[r2SCAN+rVV10 on rev-vdW-DF2 geometries] pristine W(110), ordered monolayer of the phosphonic acid C8H19O3P (R-PO(OH)2 → RPO3* + H2, R = octyl), packing density 3.54 molecules/nm², 1 per supercell (remark: this kind of calculation missed its lab check; such changes were mostly too negative): work function change upon coating = -1.69 eV
[HSE06 (relaxed in HSE06)] one added water molecule (whole or as two hydroxyls) in amorphous In-Zn oxide (In:Zn = 5:1), Fermi level at the conduction band minimum, against water vapour (remark: a learned potential made the glass; not checked against measurements, and a related check on crystals missed; without dispersion): standard deviation over sites beside voids of the formation energy (charge 0, as two hydroxyls) = 0.28 eV, standard deviation over sites beside voids of the formation energy (charge 0, as a whole molecule) = 0.43 eV
[PBE0-D3(BJ)//ωB97X-D3(BJ)] gas-phase dissociation InMe2(OH2) → InMe2 + H2O (remark: not checked against measurements): D_0 = 0.27 eV
[PBE0-D3(BJ)//ωB97X-D3(BJ)] pre-reaction complex for the gas-phase abstraction reaction MoO2F2 + H → MoO2F + HF, calculated as a doublet (remark: not checked against measurements): ΔH_298 with respect to the isolated reactants = -0.8 kJ mol⁻¹
[ωB97X-D3(BJ)] gaseous Ru(EtCp)(dmpd)⁻, doublet, rearranged, anion of: (2,4-dimethylpentadienyl)(ethylcyclopentadienyl)ruthenium (DER) (remark: the ion is at best metastable): zero point energy (ZPE) = 8.131 eV
[r2SCAN+rVV10//rev-vdW-DF2] CCHCCHC adsorbed on Ni(111) (remark: the same calculation in rev-vdW-DF2 missed its lab check): formation energy w.r.t. CH4(g) + H2(g) = 7.12 eV
[ωB97M-V//ωB97X-D3(BJ)] gas-phase dissociation c-C5F8⁺ → C5F7⁺ (SMILES F[C]1C(F)=C(F)C(F)(F)C1(F)F) + F, parent molecule: octafluorocyclopentene (remark: not checked against measurements): dissociation energy at 0 K = 2.19 eV
[ωB97X-D3(BJ)] gaseous SnH3(NEt2)⁻, doublet, anion of: (diethylamido)trihydridotin (remark: the ion is at best metastable): Hirshfeld charge q(Sn) = 0.01 e, algebraically smallest Hirshfeld (stockholder) charge on one hydrogen atom bound solely to the central tin = -0.20 e, Hirshfeld charge of the most positive terminal H attached to the central Sn = -0.15 e, stockholder (Hirshfeld) charge of the diethylamido ligand = -0.50 e, Hirshfeld atomic spin population of tin = 0.51, minimum Hirshfeld spin population ρs among H atoms bonded only to the central Sn = 0.00
[ωB97X-D3(BJ)] product complex for the gas-phase ligand-exchange reaction CrO2Cl2 + AlH3 → CrH(O)2Cl + AlH2Cl, spin-zero state: Al-Cl bond distance (bond that forms during the reaction) = 2.08 Å, Al-Cl Mayer bond order (bond formed by the reaction) = 1.22
[transition-state theory with Eckart tunneling on CCSD(T)//ωB97X-D3(BJ)] ligand-exchange pathway from Ni(CH2CHCH2)2 + AlH3 to NiH(CH2CHCH2) + AlH2(CH2CHCH2) in the gas phase (remark: not checked against measurements; in ωB97M-V at 300 °C it's limited by the products' separation, so only an upper bound; a large T1 diagnostic; overstated, as the saddle lies below the reactants; the pair may be trapped as a complex; its basis overbinds saddles with such heavy atoms, so the barrier is probably too low): log10(k∞/cm³ molecule⁻¹ s⁻¹) at 100 °C = -26.4, log10(k∞/cm³ molecule⁻¹ s⁻¹) at 200 °C = -22.2, log10(k∞/cm³ molecule⁻¹ s⁻¹) at 300 °C = -19.4, log10(k∞/cm³ molecule⁻¹ s⁻¹) at 400 °C = -17.5
[r2SCAN+rVV10] orthorhombic (Pca2_1) ZrO2(001) ferroelectric capacitor with Ag(111) electrodes at zero bias, 8 cation planes thick, fcc Ag strained to fit the film, abrupt single-domain model, polarization counted from cubic fluorite, at the interface that the polarization points away from (remark: not checked against measurements; the electrode is strained by up to 5.3%; the film reconstructed here): areal density of O(film)–Ag(electrode) contacts = 8.8 per nm², shortest distance from a film oxygen atom to an electrode silver atom = 2.21 Å, average contact length d_avg from oxygen in the film to silver in the electrode = 2.33 Å, areal density of Zr(film)–Ag(electrode) contacts = 15.0 per nm², shortest distance from a film zirconium atom to an electrode silver atom = 3.24 Å, average contact length d_avg from zirconium in the film to silver in the electrode = 3.59 Å
[DD-r2SCAN] wurtzite GaN [No. 186], Ir_Ga, total magnetic moment 0 μB for q = +2 and 1 μB for q = +1: mass-weighted displacement ΔQ between charge states +2 and +1 = 1.63 amu^½ Å, maximum atomic displacement between charge states +2 and +1 = 0.13 Å
[r2SCAN] P21/c ZrO2 with 6.25% of the cations replaced by Fe, charge-balanced by O vacancies at 1.56% site concentration, σ = 0, single SQS configuration, Zr30Fe2O63 (remark: not checked against measurements): shortest pseudocubic lattice parameter = 5.153 Å, length of the middle pseudocubic axis = 5.198 Å, long-axis lattice parameter of the pseudocubic cell = 5.331 Å
[RPBE//rev-vdW-DF2] NH adlayer on Si-terminated Mo3Si(110), 1.35 nm² surface supercell (remark: not checked against measurements; the surface itself rearranges): E_f per adsorbate at 11.8 nm⁻² (average, referenced to NH3(g) and H2(g)) = 0.22 eV, E_f per adsorbate at 13.3 nm⁻² (average, referenced to NH3(g) and H2(g)) = 0.31 eV, E_f per adsorbate at 14.0 nm⁻² (average, referenced to NH3(g) and H2(g)) = 0.36 eV, E_f per adsorbate at 14.8 nm⁻² (average, referenced to NH3(g) and H2(g)) = 0.37 eV, E_f per adsorbate at 15.5 nm⁻² (average, referenced to NH3(g) and H2(g)) = 0.42 eV, E_f per adsorbate at 16.3 nm⁻² (average, referenced to NH3(g) and H2(g)) = 0.51 eV
[transition-state theory on HSE06-D3(BJ)//r2SCAN+rVV10] Cu2O(100) slab with 5.6 bridge-bonded OH per nm² (native Cu oxide model), reaction O-H* + MoO2Br2 → O-MoOBr2(OH)*, 1.43 nm² surface unit cell, gas-phase pressure of 10 Pa (remark: r2SCAN+rVV10 missed its lab check on sticking probabilities; an electron probably moves on adsorption; its electronic state is in doubt; the product can fall back, so it assumes a further step that takes 1 s; with estimated vibrations): lg(r_net / s⁻¹) per site, competing pathways excluded, T = 150 °C = -2.1, lg(r_net / s⁻¹) per site, competing pathways excluded, T = 250 °C = -0.6, lg(r_net / s⁻¹) per site, competing pathways excluded, T = 350 °C = -0.6, lg(r_net / s⁻¹) per site, competing pathways excluded, T = 450 °C = -1.4
[HSE06] α-quartz SiO2 [P3221], C on O's site next to interstitial Cu, charge 0, spin 1/2, about C1 symmetry, nucleus: O with 2 Si at 1.60 to 1.65 Å, 2.79 Å from the atom with the most spin: principal component of A(¹⁷O) with the smallest absolute value = -6.16 MHz, principal component of A(¹⁷O) with the second-largest magnitude = -6.59 MHz, ¹⁷O A-tensor eigenvalue of largest magnitude = -12.4 MHz, core contribution to the ¹⁷O Fermi contact term = 1.17 MHz